compound	symmetry	system	method	remark	result
bare ($\bar{1}$11) surface of monoclinic HfO$_2$	-	surface O atom (bonded to Hf, and to W of the adsorbate; 0.6 Å above the adsorbate-free surface's top heavy atom) beside reacted WF6 (split into F5W (on Hf and O) and F (on Hf)), θ = 0.76 nm⁻²	r²SCAN on r²SCAN+rVV10 geometries	other products may be lower	ground-state q$_{Bader}$(O) -1.05 e; final-state Bader charge of O, including the core-hole charge -0.68 e
Mo(110), with half a layer of O in threefold hollows (2×1)	-	O atom (in C2F3O2; bonded to C, and to 3 Mo of the surface) of reacted CF3COOH (split into C2F3O2 (on Mo) and H (on Mo)), coverage 0.89 per nm²	r²SCAN on r²SCAN+rVV10 geometries	other products may be lower	ground-state q$_{Bader}$(O) -1.22 e; final-state Bader charge of O, including the core-hole charge -0.76 e; change in adsorbate Bader electron population from the ground state to the core-hole state (overestimates electron transfer) 0.44
α-aluminum(III) oxide	-	interstitial carbon (C$_\text{i}$), net charge +2 e	r²SCAN	metastable, as the same atoms form a lower defect	Bader charge of one O atom 1.4 Å from the defect center -1.45 e; average Bader charge of 2 O atoms 1.5 Å from the defect center -1.44 e; Bader charge of one Al atom 2.0 Å from the defect center 2.49 e; average Bader charge of 3 Al atoms 2.4 Å from the defect center 2.50 e; average Bader charge of 2 O atoms 2.5 Å from the defect center -1.67 e; Bader charge of one O atom 2.7 Å from the defect center -1.66 e
monoclinic ZrO2	P21/c	Cl on O's site next to interstitial H, charge +2, on the O site with 3 Zr at 2.05 to 2.16 Å, atom: O with 1 H at 0.98 Å, 3 Zr at 2.25 to 2.28 Å, 2 O at 2.57 to 2.72 Å and 1 Cl at 2.64 Å, 1.0 Å from the defect	r²SCAN	-	O Bader charge q (ground state) -1.35 e; shift in the QTAIM atomic charge of O from its value in the defect-free crystal -0.05 e
alpha-quartz SiO2	P3221	vacancy of Si, charge 0, atom: O with 2 Si at 1.59 Å, 2.5 Å from the defect	r²SCAN	-	O Bader charge q (ground state) -1.62 e; shift in the QTAIM atomic charge of O from its value in the defect-free crystal 0.00 e
wurtzite beryllium monoxide	P6$_3$mc, hexagonal	beryllium vacancy defect (Vac$_\text{Be}$), charge -2, atom: O with 3 Be at 1.54 to 1.55 Å, 1.8 Å from the defect	r²SCAN	-	O Bader charge q (ground state) -1.69 e; shift in the QTAIM atomic charge of O from its value in the defect-free crystal 0.03 e
bare Si(100) in the p(2×2) buckled-dimer reconstruction	-	O atom (in C5MoO5; bonded to C; O-C 1.14 Å) of reacted Mo(CO)6 (split into C5MoO5 (on Si) and CO (on Si)), θ = 0.85 nm⁻²	r²SCAN on r²SCAN+rVV10 geometries	other products may be lower; less sure, as electrons probably drifted into a level that the hole pulls down	final-state Bader charge of O, including the core-hole charge -0.69 e; change in adsorbate Bader electron population from the ground state to the core-hole state (overestimates electron transfer) 0.41
bixbyite In2O3	Ia-3	interstitial H next to interstitial O, charge +1	r²SCAN	-	Bader charge of one O atom 0.7 Å from the defect center -0.71 e; net Bader charge of one oxygen atom located 1.7 Å from the center of the defect, for the lower-valued of 2 kinds of site there -1.36 e; Bader charge on a single O atom at 1.7 Å from the defect centre, the higher of 2 distinct values there -0.72 e; Bader charge of one In atom 2.1 Å from the defect center 1.96 e; Bader charge of one In atom 2.6 Å from the defect center 1.94 e; Bader charge of one O atom 2.6 Å from the defect center -1.28 e
rutile SnO2	P42/mnm	Pt on Sn's site, charge 0	r²SCAN	-	average Bader charge of 6 O atoms 2.0 Å from the defect center -1.13 e; average Bader charge of 2 Sn atoms 3.2 Å from the defect center 2.57 e; average Bader charge of 4 O atoms 3.6 Å from the defect center -1.28 e; average Bader charge of 3 Sn atoms 3.7 Å from the defect center 2.57 e
bare Ir(111) surface	-	O atom (in H2O; bonded to 2 H, and to Ir of the surface; donating an H bond to O) of reacted H2O2 (split into H2O (on Ir) and O (on Ir)), θ = 0.98 nm⁻²	r²SCAN on r²SCAN+rVV10 geometries	other products may be lower	ground-state q$_{Bader}$(O) -1.21 e; final-state Bader charge of O, including the core-hole charge -0.92 e; change in adsorbate Bader electron population from the ground state to the core-hole state (overestimates electron transfer) 0.46
bare Cu(111) surface	-	O atom (in CO; bonded to C) of reacted tricarbonyl(1,3-cyclohexadiene)ruthenium (split into C8H8O2Ru (on Cu) and CO (on Cu)), θ = 1.14 nm⁻²	r²SCAN on r²SCAN+rVV10 geometries	other products may be lower	ground-state q$_{Bader}$(O) -1.10 e; final-state Bader charge of O, including the core-hole charge -0.74 e; change in adsorbate Bader electron population from the ground state to the core-hole state (overestimates electron transfer) 1.02
wurtzite gallium mononitride	-	oxygen–vacancy defect pair (O$_\text{N}$–Vac$_\text{N}$), charge 0, atom: O with 4 Ga at 1.93 to 2.20 Å, part of the defect	r²SCAN	-	O Bader charge q (ground state) -1.33 e